Cu2Te (Fm-3m): theory against experiment

Lattice constant a: calculated: PBE 6.176 Å | expt.: 6.11 Å (anti-CaF2 type); 6.12 Å (cubic high-temperature, high-temperature phase, above 568 C)